Computed values

AgPb3 (space group Fm-3m)
functional: SevenNet-l3i5 (machine-learned potential)
remark: doubtful: the cell and its end members may not have kept one structure
energy of mixing from Pb and Ag in the Im-3m structure: 54.52 meV/atom

Ag3Pb (space group Fm-3m)
functional: GGA-PBEsol
remark: doubtful: the cell and its end members may not have kept one structure
energy of mixing from Pb and Ag in the Im-3m structure: 51.49 meV/atom